First-principles data

compound, system, theory, result
GaN (gallium nitride), "Ta dopant on a Ga site (Ta(Ga)), charge +1, spin 1/2, about Cs symmetry, nucleus: N with 3 Ga at 1.98 Å and 1 Ta at 2.05 Å, 2.05 Å from the atom with the most spin", PBEsol on HSE06 geometries, isotropic ¹⁴N hyperfine coupling a 0.47 MHz; axial ¹⁴N hyperfine coupling b (A∥ = a + 2b) 0.99 MHz; quadrupole coupling eQVzz/h of ¹⁴N -0.95 MHz; net spin on the atom (in its Voronoi cell) 0.038 electrons
wurtzite GaN with Be on 16.7% of the cation sites and Si on 16.7% of the cation sites, "stress-free, one quasi-random Ga32Be8Si8N48 cell", r2SCAN+rVV10, mean Bader charge of N -1.93 e